* transition state of the gas-phase abstraction Ru(EtCp)2 + OH → Ru(cyclo[C(CH2CH2)CHCHCHCH])(EtCp) + H2O, doublet pathway: ωB97X-D3(BJ) C-H distance (breaking bond) 1.21 Å, C-H Mayer bond order (breaking bond) 0.69, O-H distance (forming bond) 1.32 Å, O-H Mayer bond order (forming bond) 0.38
* transition state of the gas-phase abstraction Hf(N(CH3)2)4 + H → Hf(CH3NCH2)(N(CH3)2)3 + H2, doublet pathway: ωB97X-D3(BJ) C-H distance (breaking bond) 1.25 Å, C-H Mayer bond order (breaking bond) 0.63, H-H distance (forming bond) 1.08 Å, H-H Mayer bond order (forming bond) 0.34
* oxidative addition reaction [Rh(acac)] + CH₄ → [RhH(acac)(CH₃)] in the gas phase, acac: acetylacetonate: ωB97X-D3(BJ) C-H distance (reacting bond in the second reactant) 1.10 Å, C-H Mayer bond order (reacting bond in the second reactant) 1.00, Hirshfeld charge on the C in the second reactant -0.17 e
* reactant complex of the gas-phase abstraction Pt(CH3)2(cod) + CH3 → Pt(cyclo[CH2CH2CHCHCH2CHCHCH])(CH3)2 + CH4, doublet; cod: 1,5-cyclooctadiene: ωB97X-D3(BJ) C-H distance (bond that the reaction breaks) 1.10 Å, C-H Mayer bond order (bond that the reaction breaks) 0.93, C-H distance (bond that the reaction forms) 2.83 Å, C-H Mayer bond order (bond that the reaction forms) 0.00
* transition state of the gas-phase abstraction Ir(acac)(CO)2 + CH3 → Ir(CH3C(O)CHC(CH2)O)(CO)2 + CH4, doublet path; acac: acetylacetonate: ωB97X-D3(BJ) C-H distance (breaking bond) 1.29 Å, C-H Mayer bond order (breaking bond) 0.56, C-H distance (forming bond) 1.41 Å, C-H Mayer bond order (forming bond) 0.49
* reactant complex of the gas-phase abstraction Ru(C6H6)(chd) + H → Ru(cyclo[CH2CHCHCHCHCH])(C6H6) + H2, doublet; chd: 1,3-cyclohexadiene: ωB97X-D3(BJ) C-H distance (bond that the reaction breaks) 1.11 Å, C-H Mayer bond order (bond that the reaction breaks) 0.93, H-H distance (bond that the reaction forms) 3.09 Å, H-H Mayer bond order (bond that the reaction forms) 0.00
* reactant complex of the gas-phase abstraction Ir(EtCp)(cod) + CH3 → Ir(cyclo[C(CHCH3)CHCHCHCH])(cod) + CH4, doublet; cod: 1,5-cyclooctadiene: ωB97X-D3(BJ) C-H distance (bond that the reaction breaks) 1.10 Å, C-H Mayer bond order (bond that the reaction breaks) 0.94, C-H distance (bond that the reaction forms) 2.95 Å, C-H Mayer bond order (bond that the reaction forms) 0.00
* reactant complex of the gas-phase abstraction Ru(C2H5)Cp(CO)2 + NH2 → Ru(CH3CH)Cp(CO)2 + NH3, doublet spin state: ωB97X-D3(BJ) C-H distance (bond that the reaction breaks) 1.10 Å, C-H Mayer bond order (bond that the reaction breaks) 0.93, N-H distance (bond that the reaction forms) 3.06 Å, N-H Mayer bond order (bond that the reaction forms) 0.00
* transition state of the gas-phase abstraction Cu(iPr-amd) + CH3 → Cu(CH3CH(CH3)NC(CH3)NC(CH3)CH3) + CH4, doublet path; iPr-amd: N,N'-diisopropylacetamidinate: ωB97X-D3(BJ) C-H distance (breaking bond) 1.49 Å, C-H Mayer bond order (breaking bond) 0.36, C-H distance (forming bond) 1.55 Å, C-H Mayer bond order (forming bond) 0.33
* gas-phase abstraction Ir(MeCp)(cod) + H → Ir(cyclo[CH2CH2CHCHCH2CHCHCH])(MeCp) + H2, cod: 1,5-cyclooctadiene: ωB97X-D3(BJ) C-H distance (reacting bond in the first reactant) 1.11 Å, C-H Mayer bond order (reacting bond in the first reactant) 0.93, Hirshfeld charge on the Ir in the first reactant 0.19 e, Hirshfeld charge on the C at the reaction site in the first reactant -0.08 e
* the transition state of the gas-phase abstraction Al(CH3)2Cl + CH3 → Al(CH2)(CH3)Cl + CH4, doublet path: ωB97X-D3(BJ) C-H distance (breaking bond) 1.30 Å, C-H Mayer bond order (breaking bond) 0.55, C-H distance (forming bond) 1.41 Å, C-H Mayer bond order (forming bond) 0.48
* gas-phase abstraction Ir(EtCp)(chd) + H → Ir(cyclo[CH2CHCHCHCHCH])(EtCp) + H2, chd: 1,3-cyclohexadiene: ωB97X-D3(BJ) C-H distance (reacting bond in the first reactant) 1.11 Å, C-H Mayer bond order (reacting bond in the first reactant) 0.93, Hirshfeld charge on the Ir in the first reactant 0.15 e, Hirshfeld charge on the C at the reaction site in the first reactant -0.08 e
* formation of PtH(CH₃)Cl₂(CO)₂ from PtCl₂(CO)₂ and CH₄ by gas-phase oxidative addition: ωB97X-D3(BJ) C-H distance (broken bond, in the product) 2.44 Å, C-H Mayer bond order (broken bond, in the product) 0.06, Pt-C distance (new bond in the product) 2.06 Å, Pt-C Mayer bond order (new bond in the product) 0.88, Pt-H distance (new bond in the product) 1.54 Å, Pt-H Mayer bond order (new bond in the product) 0.84
* transition state of the gas-phase abstraction Cu(dmap)2 + H → Cu(CH3N(CH2)CH2CH(CH3)O)(dmap) + H2, singlet path; dmap: 1-dimethylamino-2-propoxide: ωB97X-D3(BJ) (remark: spin-contaminated) C-H distance (breaking bond) 1.55 Å, C-H Mayer bond order (breaking bond) 0.35, H-H distance (forming bond) 0.90 Å, H-H Mayer bond order (forming bond) 0.53
* gaseous CH2F2: PBE0-D3(BJ) C-H distance (centre to ligand) 1.092 Å, C-F distance (centre to ligand) 1.352 Å, intrinsic atomic orbital charge on the central C 0.29 e, Bader charge on the central C 1.23 e
* reactant complex of the gas-phase abstraction Ru(C2H5)Cp(CO)2 + H → Ru(C2H4)Cp(CO)2 + H2, doublet spin state: ωB97X-D3(BJ) C-H distance (bond that the reaction breaks) 1.11 Å, C-H Mayer bond order (bond that the reaction breaks) 0.96, H-H distance (bond that the reaction forms) 5.46 Å, H-H Mayer bond order (bond that the reaction forms) 0.00
* the reactant complex of the gas-phase abstraction In(CH3)3 + OH → In(CH2)(CH3)2 + H2O, doublet: ωB97X-D3(BJ) C-H distance (bond that the reaction breaks) 1.09 Å, C-H Mayer bond order (bond that the reaction breaks) 0.95, O-H distance (bond that the reaction forms) 2.84 Å, O-H Mayer bond order (bond that the reaction forms) 0.00
* the product complex of the gas-phase abstraction Ni(tmeda)Cl2 + OH → Ni(CH3N(CH3)CH2CHN(CH3)CH3)Cl2 + H2O, doublet; tmeda: tetramethylethylenediamine: ωB97X-V (remark: spin-contaminated) C-H distance (bond that the reaction breaks) 3.88 Å, C-H Mayer bond order (bond that the reaction breaks) 0.00, O-H distance (bond that the reaction forms) 0.97 Å, O-H Mayer bond order (bond that the reaction forms) 0.95
* oxidative-addition channel of the gas-phase Ir(acac)(CO) + CH₄ reaction leading to IrH(acac)(CH₃)(CO), acac: acetylacetonate: ωB97X-D3(BJ) C-H distance (broken bond, in the product) 2.52 Å, C-H Mayer bond order (broken bond, in the product) 0.03, Ir-C distance (new bond in the product) 2.06 Å, Ir-C Mayer bond order (new bond in the product) 1.00, Ir-H distance (new bond in the product) 1.53 Å, Ir-H Mayer bond order (new bond in the product) 0.97
* formation of WH(CH₃)(CO)₅ from W(CO)₅ and CH₄ by gas-phase oxidative addition: ωB97X-D3(BJ) C-H distance (broken bond, in the product) 3.84 Å, C-H Mayer bond order (broken bond, in the product) 0.00, W-C distance (new bond in the product) 2.30 Å, W-C Mayer bond order (new bond in the product) 0.87, W-H distance (new bond in the product) 1.74 Å, W-H Mayer bond order (new bond in the product) 0.69
* gas-phase abstraction reaction of SiH₂(CH₃)₂ with OH to give SiH₂(CH₂)(CH₃) and H₂O: ωB97X-D3(BJ) C-H distance (reacting bond in the first reactant) 1.10 Å, C-H Mayer bond order (reacting bond in the first reactant) 0.94, Hirshfeld charge on the C at the reaction site in the first reactant -0.24 e
* gaseous CHCCCH: PBE0-D3(BJ) C-H distance 1.06 Å, shortest C-C distance 1.200 Å, longest C-C distance 1.36 Å
* gaseous CH2CCO: PBE0-D3(BJ) C-H distance 1.09 Å, shortest C-C distance 1.290 Å, longest C-C distance 1.32 Å, C-O distance 1.16 Å
* reactant complex of the gas-phase abstraction Ir(acac)(CO)2 + NH2 → Ir(CH3C(O)CHC(CH2)O)(CO)2 + NH3, doublet; acac: acetylacetonate: ωB97X-D3(BJ) C-H distance (bond that the reaction breaks) 1.10 Å, C-H Mayer bond order (bond that the reaction breaks) 0.94, N-H distance (bond that the reaction forms) 3.12 Å, N-H Mayer bond order (bond that the reaction forms) 0.00